Crystal; Symmetry; Functional; Result
cubic Au2TiAl; Fm-3m; PBEsol, quasi-harmonic to first order; "average linear thermal expansion coefficient from 300 to 1000 K calculated with PBEsol 14.8 10⁻⁶/K; PBEsol coefficient of linear thermal expansion (CLTE) at 300 K, averaged over the three axes 14.3 10⁻⁶/K; thermodynamic Gruneisen parameter γth from PBEsol at T = 300 K 2.68"
orthorhombic CeCoGe2; Cmcm; PBEsol, quasi-harmonic to first order; "average linear thermal expansion coefficient from 300 to 1000 K calculated with PBEsol 12.0 10⁻⁶/K; PBEsol coefficient of linear thermal expansion (CLTE) at 300 K, averaged over the three axes 10.9 10⁻⁶/K; thermodynamic Gruneisen parameter γth from PBEsol at T = 300 K 1.63; isochoric thermal pressure coefficient at 300 K calculated with the PBEsol functional 3.72 MPa/K"